DFT results

gamma-Ag5Zn8 by PBEsol -> magnetic moment per atom 0.0 μ_B/atom
Y4AsTe3 (space group Cmmm) by PBEsol -> magnetic moment per atom 0.0 μ_B/atom
MnAl15Sb12As4 (space group R3m) by r2SCAN+rVV10 -> magnetic moment per atom 0.1 μ_B/atom
La2Cu2Ag (space group P4/mbm) by r2SCAN -> magnetic moment per atom 0.0 μ_B/atom
MgHgTe2 (space group R3m) by HSE06+D3 -> magnetic moment per atom 0.0 μ_B/atom
Ca2LaHg3 (space group Cmmm) by r2SCAN -> magnetic moment per atom 0.0 μ_B/atom
Ba17SrCr12S36 (space group C2) by HSE06 (remark: the magnetic order is undecided) -> magnetic moment per atom 0.0 μ_B/atom
TiSn2O4 (space group P42/mbc) by r2SCAN -> magnetic moment per atom 0.0 μ_B/atom